1. Mn3Co4Pb in I4/mmm: DFT-HSE06 density of states within about 0.2 eV of the Fermi level 0.427 states/eV per atom, spin polarisation near the Fermi level -35.81 %, largest spin moment on one atom 4.172 μB
2. PbSO in P2<sub>1</sub>2<sub>1</sub>2: DFT-r2SCAN energy of formation -0.60 eV/atom
3. PbPd<sub>7</sub> in I4/mmm: PET-OMAD-S (machine-learned potential) shear modulus (Hill average) 43.55 GPa, Young's modulus (Hill average) 120.2 GPa, elastic constant C11 204.0 GPa, elastic constant C12 139.7 GPa, elastic constant C13 153.2 GPa, elastic constant C33 200.1 GPa
4. InSbO<sub>2</sub> in P6<sub>3</sub>/mmc: DFT-PBEsol lowest optical phonon at the zone centre (negative if imaginary) 40.03 cm⁻¹